DFT results

compound, symmetry, system, functional, result
CuV2O6, P-1, -1% uniaxial strain along [001], r²SCAN+rVV10, magnetic moment 0.11 Bohr magnetons per atom
ScSI, R-3m, -, optB88-vdW, lowest zone-centre optic mode frequency (negative when imaginary) 52.97 cm-1
ZrSnSSe3, "Cm, #8", -, r²SCAN+rVV10, volume 25.3 A^3/atom
V2TiS5Te, "P3m1, #156", -, r²SCAN+rVV10, volume 19.5 A^3/atom